1. reaction AlH3(N(CH3)3)(g) + MoO2I2(g) → Mo(s) + 1/2 AlI3(g) + 1/2 AlI(g) + HCN(g) + 2 CO(g) + 11/2 H2(g): optB88-vdW//rev-vdW-DF2 (remark: this method missed its lab check, putting depositions too far uphill) reaction energy without zero-point or thermal corrections 5.57 eV, ΔG_rxn (200 °C, each gas at 1 bar) -0.28 eV, ΔG_rxn (300 °C, each gas at 1 bar) -1.29 eV, ΔG_rxn (400 °C, each gas at 1 bar) -2.30 eV
2. reaction Ru(acac)3(g) + 3/2 CH3OH(g) → Ru(s) + 6 C2H4(g) + 3 CO2(g) + 3/2 HCHO(g), acac: acetylacetonate: optB88-vdW//rev-vdW-DF2 (remark: this method missed its lab check, putting depositions too far uphill) reaction energy without zero-point or thermal corrections 4.76 eV, ΔG_rxn (200 °C, each gas at 1 bar) -1.79 eV, ΔG_rxn (300 °C, each gas at 1 bar) -3.02 eV, ΔG_rxn (400 °C, each gas at 1 bar) -4.22 eV